First-principles data

Q: What does DFT (r2SCAN) give for Li3Ir (Fm-3m) (remark: with most of the surface rearranged)?
A: The crystal elongation from the Wulff construction is 1, the equilibrium crystal shape (ECS) flatness is 1, the surface area fraction of the dominant form on the equilibrium crystal shape is 100 % and the sphericity (Wulff construction) is 0.95.

Q: What does r2SCAN+rVV10 give for Hf1 O1 Zr4 (C2/c, #15)?
A: The crystal elongation from the Wulff construction is 1.03, the equilibrium crystal shape (ECS) flatness is 1, the surface area fraction of the dominant form on the equilibrium crystal shape is 19 %, the weighted surface energy of the Wulff shape is 2.08 J/m2, the E_f of a 5 nm nanoparticle is -0.702 eV/atom and the sphericity (Wulff construction) is 0.96.

Task: estimate the r2SCAN+rVV10 result for In9 K1 Ni2 (P6/mmm, #191).
Answer: crystal elongation from the Wulff construction 1, equilibrium crystal shape (ECS) flatness 1.07, surface area fraction of the dominant form on the equilibrium crystal shape 48 %, weighted surface energy of the Wulff shape 0.71 J/m2, E_f of a 5 nm nanoparticle -0.063 eV/atom and sphericity (Wulff construction) 0.96

Task: estimate the DFT (r2SCAN) result for Ta4GaSi (P4/mcc).
Answer: crystal elongation from the Wulff construction 1, equilibrium crystal shape (ECS) flatness 1.1, surface area fraction of the dominant form on the equilibrium crystal shape 41 %, weighted surface energy of the Wulff shape 2.66 J/m2, E_f of a 5 nm nanoparticle -0.131 eV/atom and sphericity (Wulff construction) 0.97

Q: What does DFT (r2SCAN) give for ordered Ta0.75Nb0.25C (Cmmm, #65)?
A: The crystal elongation from the Wulff construction is 1, the equilibrium crystal shape (ECS) flatness is 1.038, the surface area fraction of the dominant form on the equilibrium crystal shape is 66 %, the weighted surface energy of the Wulff shape is 1.65 J/m2, the E_f of a 5 nm nanoparticle is -0.507 eV/atom and the sphericity (Wulff construction) is 0.81.

Q: What does DFT (r2SCAN) give for Ge2 Pt5 (C2/c, #15)?
A: The crystal elongation from the Wulff construction is 1.17, the equilibrium crystal shape (ECS) flatness is 1.15, the surface area fraction of the dominant form on the equilibrium crystal shape is 26.4 %, the weighted surface energy of the Wulff shape is 1.42 J/m2, the E_f of a 5 nm nanoparticle is -0.176 eV/atom and the sphericity (Wulff construction) is 0.93.

Task: estimate the DFT (r2SCAN) result for orthorhombic LiO2.
Answer: crystal elongation from the Wulff construction 1.634, equilibrium crystal shape (ECS) flatness 1.48, surface area fraction of the dominant form on the equilibrium crystal shape 80 %, weighted surface energy of the Wulff shape 0.31 J/m2, E_f of a 5 nm nanoparticle -0.959 eV/atom and sphericity (Wulff construction) 0.75

Task: estimate the DFT (r2SCAN) result for Mo1 Ta1 (Cmmm, #65).
Answer: crystal elongation from the Wulff construction 1.02, equilibrium crystal shape (ECS) flatness 1.034, weighted surface energy of the Wulff shape 2.94 J/m2, E_f of a 5 nm nanoparticle 0.281 eV/atom and sphericity (Wulff construction) 0.95

Q: What does DFT (r2SCAN) give for Ge3 Hf5 (P63/mcm, #193)?
A: The crystal elongation from the Wulff construction is 1, the equilibrium crystal shape (ECS) flatness is 1.102, the surface area fraction of the dominant form on the equilibrium crystal shape is 34 %, the weighted surface energy of the Wulff shape is 1.92 J/m2, the E_f of a 5 nm nanoparticle is -0.451 eV/atom and the sphericity (Wulff construction) is 0.96.

Q: What does DFT (r2SCAN) give for Ir2 K1 O6 (P-31m, #162)?
A: The crystal elongation from the Wulff construction is 1, the equilibrium crystal shape (ECS) flatness is 1.86, the weighted surface energy of the Wulff shape is 0.48 J/m2, the E_f of a 5 nm nanoparticle is -0.929 eV/atom, the sphericity (Wulff construction) is 0.87 and the A({0001})/A_total from the Wulff construction is 25.2 %.

Task: estimate the DFT (r2SCAN) result for theta-CuAl2 (I4/mcm, #140).
Answer: crystal elongation from the Wulff construction 1, equilibrium crystal shape (ECS) flatness 1, surface area fraction of the dominant form on the equilibrium crystal shape 30 %, weighted surface energy of the Wulff shape 1.237 J/m2, E_f of a 5 nm nanoparticle -0.021 eV/atom and sphericity (Wulff construction) 0.97

Q: What does r2SCAN+rVV10 give for Bi2 Li1 Pd1 (P-3m1, #164) (remark: with most of the surface rearranged)?
A: The crystal elongation from the Wulff construction is 1, the equilibrium crystal shape (ECS) flatness is 1.12, the surface area fraction of the dominant form on the equilibrium crystal shape is 41 %, the weighted surface energy of the Wulff shape is 0.728 J/m2, the E_f of a 5 nm nanoparticle is -0.228 eV/atom and the sphericity (Wulff construction) is 0.96.